{"formula": "Sc5Si3", "sg": "P6_3/mcm", "case": "hydrogen interstitial defect (H_i)", "xc": "DFT (r2SCAN)", "binding energy of a single interstitial H atom [eV]": 1.02, "excess volume of the cell with one added H atom over the pristine cell [Å3]": -2.5, "change in total magnetic moment of the cell on adding one H atom [μB]": 0.00}
{"formula": "SrAg2", "sg": "Imma", "case": "hydrogen interstitial defect (H_i)", "xc": "DFT (r2SCAN)", "binding energy of a single interstitial H atom [eV]": -0.11, "excess volume of the cell with one added H atom over the pristine cell [Å3]": 2.3, "change in total magnetic moment of the cell on adding one H atom [μB]": 0.00}